PBEsol predicts that C54 TiSi2 with S substituted on Ti sites at the (131) twin boundary (Γ = 1/0.73 atoms/nm², orthorhombic axes labelled so that a < b < c) (remark: not checked against measurements; the solute relaxes over 1 Å off that site) has a solute segregation energy to the energetically preferred site from a substitutional site in bulk TiSi2 (negative if bound) of -0.99 eV.